First-principles data

Task: estimate the rVV10 result for Sc<sub>2</sub>O<sub>2</sub>ClBr (#25) (remark: doubtful).
Answer: direction-averaged hole mass m<sub>h</sub> (harmonic mean) 1.743 m₀

Q: What does BEEF-vdW give for the (10-10) Mg<sub>4</sub>AuZn<sub>3</sub> surface (#166) (5.3 Å thick film)?
A: The vacuum work function is 3.94 eV.

Q: What does WC give for the (110) Cu<sub>2</sub>AlTeSe<sub>2</sub> surface (#36) (11.9 Å thick film) (remark: doubtful: it includes the strain energy of another functional's geometry)?
A: The surface energy is 0.43 J/m2.

Q: What does r²SCAN give for Y<sub>3</sub>Au<sub>2</sub>Ge<sub>4</sub> (#12)?
A: The mean atomic volume is 21.3 A^3/atom.

Task: estimate the rVV10 result for S-site Sb (site 1 of 6) in WVS3Se (P3m1) (sublattice concentration 1/18).
Answer: DOS near E<sub>F</sub> (about ±0.4 eV) 0.401 states/eV per atom, degree of spin polarisation around E<sub>F</sub> -23.69 %, total spin moment per cell 5.053 Bohr magnetons and maximum spin magnetic moment on a single atom 0.786 Bohr magnetons

Q: What does HISS+SOC give for the (100) Pb<sub>2</sub>HgF<sub>6</sub> surface (#71) (8.2 Å thick film) (remark: doubtful: it includes the strain energy of another functional's geometry)?
A: The surface energy is 0.18 J/m2.

Task: estimate the r²SCAN result for the (010) YPd<sub>6</sub>Zn<sub>5</sub> surface (#65) (18.5 Å thick film).
Answer: vacuum work function 4.33 eV

Q: What does HSE give for a (001)-oriented film of MnSi<sub>2</sub> (with a thickness of about 15 Å)?
A: The calculated band gap is 0.00 eV.

Task: estimate the r²SCAN result for V<sub>Ga</sub><sup>0</sup> in PtAuGa<sub>2</sub> (#164) (36 atoms/cell).
Answer: mean outward displacement of first-shell atoms from the defect site -0.001 Å and largest host-atom relaxation distance 0.068 Å

Task: estimate the HSE result for the (110) Nb<sub>4</sub>Ru<sub>5</sub>Zn surface (#123) (4.4 Å thick film).
Answer: vacuum work function 4.51 eV

Q: What does GGA-PBEsol give for the (100) RhCo<sub>2</sub> surface (#129) (5.2 Å thick film)?
A: The net magnetic moment μ is 1.42 Bohr magnetons per atom.

Task: estimate the GGA-PBEsol result for Li<sub>i</sub><sup>0</sup> in Cd<sub>3</sub>In<sub>2</sub>GeO<sub>8</sub> (#8) (28 atoms/cell).
Answer: largest host-atom relaxation distance 0.164 Å

Q: What does vdW-DF3-opt1 give for a neutral In interstitial in Ag15InSn4 (P4/mmm) (40-atom cell, from the pure elements) (remark: doubtful: it includes the strain energy of another functional's geometry)?
A: The formation enthalpy is 1.58 eV.

Q: What does r²SCAN give for Rh<sub>Sn</sub><sup>0</sup> in YRh<sub>5</sub>SnP<sub>2</sub> (#123) (36-atom supercell, referenced to the pure elements)?
A: The formation enthalpy is 2.85 eV.

Task: estimate the GGA-PBEsol result for Cs<sub>2</sub>TlAs (#11).
Answer: modulus of rigidity (Hill average) 7.59 GPa, E<sub>VRH</sub> 18.65 GPa, Poisson's ratio (Hill) 0.230, polycrystalline longitudinal sound velocity 1.946 km/s, S-wave velocity of the polycrystalline material 1.153 km/s and Debye temperature Θ<sub>D</sub> from the average sound velocity 111.5 K

Q: What does GGA-PBEsol give for the (11-20) Mg<sub>2</sub>Cd<sub>3</sub>S<sub>3</sub>Te<sub>2</sub> surface (#160) (4.3 Å thick film)?
A: The EA is 3.50 eV.

Q: What does r²SCAN+SOC give for P<sub>C</sub> (site 4 of 4) in Ta<sub>5</sub>V<sub>2</sub>C<sub>7</sub> (#166) (P doping level: 4.76%)?
A: The DOS near E<sub>F</sub> (about ±0.4 eV) is 0.368 states/eV per atom.

Task: estimate the mBEEF result for the (110) surface of TiTaNbRh (P4mm) (6.7 Å film) (remark: doubtful: it includes the strain energy of another functional's geometry).
Answer: surface energy 2.29 J/m2

Task: estimate the r²SCAN result for TiSiC<sub>2</sub> (#186).
Answer: lattice constant a 3.183 Å and unit cell dimension c 10.68 Å

Task: estimate the r²SCAN result for Sb substituting for Ta in Ta4N5 (I4/m) (1 in 16) (remark: doubtful).
Answer: substitution energy E<sub>sub</sub> 6.71 eV

Q: What does HSE03 give for the (11-20) TiV<sub>2</sub>C<sub>2</sub> surface (#166) (7.3 Å thick film) (remark: doubtful: it includes the strain energy of another functional's geometry)?
A: The surface energy is 3.55 J/m2.

Task: estimate the HSE result for the (11-20) Pt<sub>3</sub>Cu surface (#166) (8.2 Å thick film).
Answer: calculated band gap 0.00 eV

Task: estimate the DFT-LDA result for ReFeP (#62) (remark: doubtful: it includes the strain energy of another functional's geometry).
Answer: formation enthalpy -0.55 eV/atom

Task: estimate the PET-OMat-S (machine-learned potential) result for ordered Mg<sub>0.6</sub>Zn<sub>0.4</sub> (#71).
Answer: formation enthalpy -0.06 eV/atom